Crystal & Space group & Case & Functional & Remark & Substitution energy [eV] \\
\hline
Cu3Au-type VPt$_{3}$ & - & Ni$_\text{Pt}$, 1 in 24 & PET-OMat-S (machine-learned potential) & - & 0.2 \\
yttrium tetraboride & P4/mbm & Ag$_\text{Y}$, 1 in 8 & PET-OMat-S (machine-learned potential) & - & 4.5 \\
Ga$_{7}$AlP$_{2}$Sb$_{6}$ & Cm & Ge$_\text{Ga}$ (site 4 of 7), 1 in 21 & DFT (PBEsol) & - & 1.1 \\
Ta$_{3}$RuSe$_{8}$ & Cm & Sb$_\text{Se}$ (site 3 of 4), 1 in 16 & MS-PBEl & doubtful: it includes the strain energy of another functional's geometry & 1.9 \\
MgH$_{4}$O$_{2}$I$_{2}$ & C2/m & S$_\text{I}$, 1 in 6 & BEEF-vdW & doubtful: it includes the strain energy of another functional's geometry & 2.0 \\
stannite Cu$_{2}$CdSiTe$_{4}$ & - & Be$_\text{Cu}$, 1 in 8 & HSE06 hybrid DFT & doubtful: it includes the strain energy of another functional's geometry & 1.1 \\
Sc$_{5}$C & R-3m & O$_\text{C}$, 1 in 4 & DFT-LDA & doubtful: it includes the strain energy of another functional's geometry & -6.0 \\
ScCuGe & P31m & Si$_\text{Ge}$ (next to 3 Cu and 6 Sc), 1 in 9 & PET-OMat-S (machine-learned potential) & - & 0.0 \\
Y$_{2}$Pt$_{3}$AuAl$_{4}$ & P-4m2 & Ni$_\text{Pt}$ (4-fold site), 1 in 12 & HSE06 hybrid DFT & - & 1.5 \\
NiAs-type titanium(II) selenide & - & Ir$_\text{Ti}$, 1 in 18 & r2SCAN meta-GGA & doubtful: the cells may differ in a second way, such as a distortion that only some of them made, so their differences needn't come from the stated change & 3.1 \\
CsGeBiBr$_{6}$ & P312 & Se$_\text{Br}$, 1 in 18 & PET-OMat-S (machine-learned potential) & - & 1.6 \\
silver zinc phosphate & I-4 & Sn$_\text{P}$, 1 in 5 & r2SCAN meta-GGA & - & 6.0 \\
Ba$_{4}$HfO$_{6}$ & R-3c & La$_\text{Ba}$ (6-fold site), 1 in 16 & r²SCAN+D3(BJ) & - & -0.3 \\
In$_{4}$AlAs$_{4}$Sb & I-4m2 & Ga$_\text{Al}$, 1 in 5 & DFT (PBEsol) & - & 0.3 \\
Co$_{2}$FeAl & Fm-3m & In$_\text{Fe}$, 1 in 8 & r²SCAN+rVV10 & - & 1.9 \\
Hf$_{2}$Ti$_{2}$CN$_{3}$ & P4/mmm & Si$_\text{C}$, 1 in 4 & PET-OMAD-S (machine-learned potential) & - & 3.2 \\
GeSiC$_{3}$ & Cm & Sn$_\text{C}$ (site 6 of 6), 1 in 18 & DFT-LDA & doubtful: it includes the strain energy of another functional's geometry & 0.6 \\
yttrium indate & Pnma & Hg$_\text{In}$, 1 in 8 & HSE06 hybrid DFT & - & 5.1 \\
ScHfPt$_{4}$In$_{2}$ & P-6m2 & W$_\text{Hf}$, 1 in 4 & r²SCAN-L & doubtful: it includes the strain energy of another functional's geometry & 3.5 \\
PdZrWSe$_{6}$ & - & As$_\text{Se}$ (site 4 of 6) in a sheet, 1 in 18 & DFT-LDA & doubtful: it includes the strain energy of another functional's geometry & 0.7 \\
Cr3HfTi2N6 & P3m1 & Ni substituting for Cr (site 1 of 3), 1 in 12 & PET-OMat-S (machine-learned potential) & - & 1.8 \\
Pt$_{2}$Al$_{3}$ & P-3m1 & Nb$_\text{Al}$ (6-fold site), 1 in 18 & AM05 & doubtful: it includes the strain energy of another functional's geometry & 2.6 \\
PdAu$_{3}$Ag$_{5}$Sn$_{3}$ & P3m1 & In$_\text{Pd}$, 1 in 4 & r²SCAN+SOC & doubtful: it includes the strain energy of another functional's geometry & 0.3 \\
Ca$_{2}$BiAsO$_{6}$ & Cmc2$_{1}$ & Sb$_\text{Bi}$, 1 in 4 & MACE-MPA-0 (machine-learned potential) & - & -0.3 \\
La3Co2Ge4 & C2/m & Si substituting for Ge (3-fold site), 1 in 12 & r2SCAN meta-GGA & - & -0.1 \\
NbCu$_{2}$ & P6/mmm & Hf$_\text{Nb}$, 1 in 12 & DFT-LDA & doubtful: it includes the strain energy of another functional's geometry & -0.6 \\
IrIn$_{6}$ & P4/mmm & Mg$_\text{In}$ (site 1 of 3), 1 in 24 & PET-MAD-S 1.6 (machine-learned potential) & - & -0.4 \\
α-Ga2O3 & R-3c & H substituting for O, 1 in 24 & r²SCAN+rVV10 & - & 6.2 \\
Pd2In3 & P-3m1 & Mn substituting for Pd, 1 in 12 & optB88-vdW & doubtful: it includes the strain energy of another functional's geometry & 1.7 \\
Mn$_{2}$FeGe & P4/mmm & Ti$_\text{Mn}$, 1 in 16 & r2SCAN meta-GGA & doubtful: it relaxed to a cell whose proportions differ from the given one's by over 8% & -0.6 \\
In$_{2}$SnO$_{5}$ & Cmcm & Ge$_\text{In}$, 1 in 8 & DFT-LDA & doubtful: it includes the strain energy of another functional's geometry & 0.7 \\
LaAl3Ge2 & P63/mmc & Si substituting for Al (7-fold site), 1 in 18 & r2SCAN meta-GGA & - & 0.5 \\